Q: What does DFT (PBEsol) give for FeCoPtNi [Pmmm]?
A: The electronic density of states near the Fermi level (within about 0.4 eV) is 0.870 states/eV per atom, the spin polarization near the Fermi level is -34.19 % and the largest on-site spin moment is 2.847 μ_B.

Task: estimate the DFT (r2SCAN) result for the point defect Ag_{Al} in A15 V3Al (12.5% Ag).
Answer: electronic density of states near the Fermi level (within about 0.4 eV) 1.266 states/eV per atom, spin polarization near the Fermi level -5.37 %, total spin moment ms of the cell 8.134 μ_B and largest on-site spin moment 0.294 μ_B

Task: estimate the HSE06+D3(BJ) result for the point defect Br_{S} (site 2 of 8) in MoVSn2S8 [P3m1] (1 in 32).
Answer: electronic density of states near the Fermi level (within about 0.4 eV) 0.099 states/eV per atom, total spin moment ms of the cell 4.61 μ_B and largest on-site spin moment 1.315 μ_B

Task: estimate the rVV10 result for VPt4S3Se7 [Cm].
Answer: electronic density of states near the Fermi level (within about 0.4 eV) 0.333 states/eV per atom, spin polarization near the Fermi level 49.42 % and largest on-site spin moment 1.403 μ_B

Q: What does hybrid DFT (HSE06) give for the point defect V_{W}^× (next to 2 Ti and 6 W) in Ti3W5 [C2/m] (24-atom cell)?
A: The electronic density of states near the Fermi level (within about 0.4 eV) is 0.737 states/eV per atom.

Q: What does HSEsol give for Ag5Al2 [P-1]?
A: The electronic density of states near the Fermi level (within about 0.4 eV) is 0.237 states/eV per atom.

Task: estimate the DFT (PBEsol) result for HfZrPd2Ge4 [P4mm].
Answer: electronic density of states near the Fermi level (within about 0.4 eV) 0.516 states/eV per atom

Q: What does rev-vdW-DF2 give for the point defect As_{N} (site 1 of 2) in beta-chromium heminitride (16.7% As)?
A: The electronic density of states near the Fermi level (within about 0.4 eV) is 1.005 states/eV per atom.

Task: estimate the hybrid DFT (HSE06) result for the point defect As_{Si} (site 1 of 2) in Mo4Co4GeSi3 [C2] (1 in 9).
Answer: electronic density of states near the Fermi level (within about 0.4 eV) 0.362 states/eV per atom

Task: estimate the DFT (PBEsol) result for Ca3MgB16 [Pm].
Answer: electronic density of states near the Fermi level (within about 0.4 eV) 0.028 states/eV per atom and energy of mixing ΔE_mix (reference states: MgB4 and CaB4, both in space group Pnma) 9.806 meV atom⁻¹

Task: estimate the DFT (r2SCAN) result for a neutral Ga-on-Co antisite in Sc3RuCo2Ga3 [P31m] (27-atom cell).
Answer: electronic density of states near the Fermi level (within about 0.4 eV) 0.679 states/eV per atom, spin polarization near the Fermi level -16.13 %, total spin moment ms of the cell 2.845 μ_B and largest on-site spin moment 1.226 μ_B

Q: What does r2SCAN-L give for a neutral Mo vacancy (site 4 of 5) in TaMo7N8 [Cm] (32-atom cell)?
A: The electronic density of states near the Fermi level (within about 0.4 eV) is 0.428 states/eV per atom.